First-principles data

C15H12N4 (space group No. 2)
functional: r2SCAN+rVV10
effective hole mass along a direction tilted 3° from the c axis: 2.8 m_0
hole mass 5° off the bc-plane normal: 19 m_0

CuPdIrS4 (space group No. 74)
functional: DFT-r2SCAN
bulk modulus: 114 GPa

Pd5CuSb (space group No. 123)
functional: DFT-r2SCAN
Pd 4d orbital occupancy per atom: 9.4
normalized first moment of the occupied Pd 4d projected density of states about E_F: -2.64 eV
Cu 3d orbital occupancy per atom: 9.8
normalized first moment of the occupied Cu 3d projected density of states about E_F: -1.94 eV
Sb 5s orbital occupancy per atom: 1.5
normalized first moment of the occupied Sb 5s projected density of states about E_F: -10.19 eV

MnPd3Cu2 (space group No. 65)
functional: DFT-r2SCAN
average QTAIM atomic volume of Mn: 10.6 Å³
average QTAIM atomic volume of Pd: 16.4 Å³
average QTAIM atomic volume of Cu: 11.2 Å³